{"compound": "amorphous SiO2 with 1.4 free OH per nm²", "system": "etch step (*O)3Si(OH) + HF(g) + H2O(g) → (*O)2SiF(OH) + *OH + H2O(g) (HF breaking the Si-O back bond, with H2O as the proton's relay), at the Si that starts bonded to O at 1.62, O at 1.64, O at 1.64 and O at 1.66 Å, whose 1.66 Å bond breaks, 1.45 nm² cell", "method": "HSE06-D3(BJ)//r2SCAN+rVV10 with a ωB97M-V cluster correction", "remark": "r2SCAN+rVV10 missed its lab check on barriers; a lower path may exist; one patch of a glass that a learned potential made; one site of one small amorphous model; the saddle covers only part of the step; the surface is metastable, as it has a lower form", "activation barrier relative to the adsorbed reactants [eV]": 0.48, "TS energy relative to isolated reactants [eV]": -0.62, "transition-state energy relative to the adsorbed products [eV]": 2.15, "largest forward energy span between any two states of the reaction profile, including desorption [eV]": 0.60}
{"compound": "gas-phase ligand exchange NbH3Cp2 + Al(CH3)3 → NbH3(CH3)Cp + Al(CH3)2Cp", "method": "transition-state theory with Eckart tunneling on PBE0-D3(BJ)//ωB97X-D3(BJ)", "remark": "not checked against measurements; one step's saddle wasn't found in DFT", "log₁₀[k∞(100 °C)/(cm³ molec⁻¹ s⁻¹)]": -37.5, "log₁₀[k∞(200 °C)/(cm³ molec⁻¹ s⁻¹)]": -31.6, "log₁₀[k∞(300 °C)/(cm³ molec⁻¹ s⁻¹)]": -28.6, "log₁₀[k∞(400 °C)/(cm³ molec⁻¹ s⁻¹)]": -26.6}
{"compound": "Se-doped 3C-SiC (F-43m) with 3.12% of the Si sites substituted (1.5×10²¹ cm⁻³)", "system": "neutral dopants in a periodic supercell, lattice constants fixed at the undoped r2SCAN values, -43m site symmetry, without SOC", "method": "LAK on r2SCAN geometries", "remark": "the same calculation in HSE06 missed its lab check; another form is close in energy, and other methods may prefer it; the mass is rough, as the band is strongly mixed", "optical effective mass of electrons m*_opt [m₀]": 0.552, "plasma energy Ep without background dielectric screening [eV]": 2.75}
{"compound": "the gas-phase protolysis SiH(N(CH3)2)(OH)2 + H2O → Si(N(CH3)2)(OH)3 + H2", "method": "transition-state theory with Eckart tunneling on PBE0-D3(BJ)//ωB97X-D3(BJ)", "remark": "the same calculation in ωB97M-V missed its lab check on rates", "log₁₀[k∞(100 °C)/(cm³ molec⁻¹ s⁻¹)]": -30.5, "log₁₀[k∞(200 °C)/(cm³ molec⁻¹ s⁻¹)]": -27.2, "log₁₀[k∞(300 °C)/(cm³ molec⁻¹ s⁻¹)]": -25.0, "log₁₀[k∞(400 °C)/(cm³ molec⁻¹ s⁻¹)]": -23.4}
{"compound": "wurtzite CdS (P63mc) with Al on 2.78% of the Cd sites (5.5×10²⁰ cm⁻³)", "system": "periodic array of neutral dopants, at the undoped r2SCAN+rVV10 lattice, no spin-orbit coupling", "method": "TASK on r2SCAN geometries", "remark": "not checked against measurements", "EV(doped) − EV(undoped) with the host cores aligned [eV]": -0.038, "unfolded spectral weight of the valence band maximum [%]": 91, "Al character of the VBM [%]": 0.0, "ΔE_CBM (doped minus undoped, host cores aligned) [eV]": -0.083, "retained spectral weight at the conduction band minimum (CBM) [%]": 99, "Al character at the bottom of the conduction band [%]": 0.9}
{"compound": "amorphous In-Ga-O with In:Ga = 1:2", "system": "O atom (bonded to 1 In and 2 Ga; 2.98 Å from the defect) at an O vacancy (charge 0; the missing O was bonded to 2 In and 1 Ga; nearest metals In at 1.6 Å, Ga at 1.8 Å, In at 2.7 Å, Ga at 3.0 Å and Ga at 3.3 Å)", "method": "LAK on r2SCAN geometries", "remark": "such values missed their lab check; a learned potential made the glass", "C_Q (e²qQ/h) of ¹⁷O [MHz]": 5.00}
{"compound": "hexagonal Si3Ti5", "space_group": "P63/mcm, No. 193", "system": "Mg dissolved, Δμi ≤ 0 and vacancy E_f ≥ 0 as the only bounds on the rich limits, no limits from other compounds", "method": "PBEsol on r2SCAN geometries", "remark": "not checked against measurements", "equilibrium activation energy for diffusion by the interstitial mechanism, relative to its most stable site (Ti-rich limit) [eV]": 2.23, "equilibrium activation energy for diffusion by the interstitial mechanism, relative to its most stable site (Si-rich limit) [eV]": 3.57}
{"compound": "alpha-Al2O3", "space_group": "R-3c", "system": "C on O's site next to Zr on Al's site, charge -1", "method": "DFT-r2SCAN", "remark": "such values missed their lab check, which had only other elements", "initial-state Al 2p core-level binding-energy shift relative to the perfect crystal (single atom 2.2 Å from the defect center, lower value of the 2 inequivalent sites at that distance) [eV]": -1.21, "initial-state Al 2p core-level shift (CLS, binding-energy scale) from pristine bulk for one atom in the shell 2.2 Å from the defect center, higher in value of the shell's 2 site classes [eV]": -1.11, "initial-state shift in Al 2p core-electron binding energy (ΔCEBE) from its perfect-crystal value, for a single atom 2.6 Å from the defect center [eV]": -1.29}
{"compound": "an α-In2Se3-type monolayer of Al2S2Se (S-Al-Se-Al-S from the bottom)", "system": "uniform polarization reversal at fixed lattice, starting with the fourfold metal below and sixfold above, s is the path length over all atoms", "method": "r2SCAN+rVV10", "remark": "not checked against measurements", "energy with respect to the initial configuration at s = 2.02 Å [meV per 5-atom cell]": 53.6, "energy with respect to the initial configuration at s = 2.32 Å [meV per 5-atom cell]": 47.2}
{"compound": "monoclinic HfO2", "space_group": "P21/c", "system": "Nb on Hf's site next to Sn on Hf's site, charge 0, spin 1/2, about C1 symmetry, nucleus: Hf with 7 O at 2.05 to 2.25 Å, 3.4 Å from the atom with the most spin", "method": "DD-PBE0 on HSE06 geometries", "remark": "hardly checked against measurements for such a metal; the isotropic part lacks core polarization", "isotropic hyperfine coupling constant of ¹⁷⁷Hf [MHz]": 8.19, "¹⁷⁷Hf anisotropic hyperfine parameter b (A∥ = a + 2b) [MHz]": 0.56}
{"compound": "amorphous In-Ga-Zn oxide (In:Ga:Zn = 3:1:1)", "system": "In atom (bonded to 6 O at 2.08 to 2.52 Å), defect-free, quenched sample 8", "method": "LAK on r2SCAN geometries", "remark": "such values missed their lab check, which had only other elements; a learned potential made the glass", "C_Q (e²qQ/h) of ¹¹⁵In [MHz]": 208}
{"compound": "Ti substituting for Mo at the coincidence interface of tetragonal MoSi2(110) with β-Si3N4(0001)", "system": "one solute atom per 0.53 nm², matched at 3:1 surface cells, rotated by 29.9°, Si3N4 strained by 3.1% and 2.8%", "method": "DFT-r2SCAN", "remark": "not checked against measurements; an idealized interface, with no sites tried inside the Si3N4; the fracture surfaces are metastable", "ΔEFS of a substitutional solute, bulk MoSi2 site to MoSi2 fracture surface (negative if bound) [eV]": -0.81}
{"compound": "Ta interstitial in a-SiO2", "system": "total cell charge 0, mean over cells of the lowest-energy site", "method": "PBEsol on r2SCAN geometries", "remark": "not checked against measurements; a learned potential made the glass", "dissolution energy relative to bulk Ta [eV]": 3.67, "solution energy (atomic Ta reference) [eV]": -5.26}
{"compound": "amorphous In-Ga-Zn oxide (In:Ga:Zn = 3:2:1)", "system": "In atom (bonded to 6 O at 2.07 to 2.33 Å), defect-free, quenched sample 6", "method": "r2SCAN with semicore states", "remark": "such values missed their lab check, which had only other elements; a learned potential made the glass", "C_Q (e²qQ/h) of ¹¹⁵In [MHz]": 197}
{"compound": "clean In2O3(111) (bixbyite, space group Ia-3)", "system": "C atom (bonded to 3 H and Si; C-Si 1.88 Å) of intact adsorbed SiMe2(NMe2)2, θ = 0.56 nm⁻²", "method": "r2SCAN on r2SCAN+rVV10 geometries", "Bader atomic charge q(C) in the electronic ground state [e]": -0.67, "C Bader charge (core-hole state, incl. hole charge) [e]": -1.36, "Bader electron gain ΔN of the adsorbate in response to core ionization (overestimates the transferred charge)": 0.14}
{"compound": "4H-SiC", "space_group": "P63mc", "system": "Ca on C's site, 4H polytype, hexagonal (h) C site, charge +3, 1 unpaired electron, Ca relaxed off the site", "method": "HSE06 (partly with r2SCAN force constants) + T-matrix", "remark": "not checked against measurements; the defect's scattering is probably a little low; a charged defect's resonance can depend on the cell's size; leaves out scattering by the defect's spin or reorientation; rough, as its electronic state depends on the k-points", "lowest resonance frequency of phonon scattering from scattering phase shifts, sharp and broad resonances alike [THz]": 2.8}